β-silicon nitride, Si self-interstitial, q = +3, point group Cs by r²SCAN (remark: further local modes may be missing) → bond length Si-N (the shortest at the defect) 1.743 Å, net spin moment 1 μB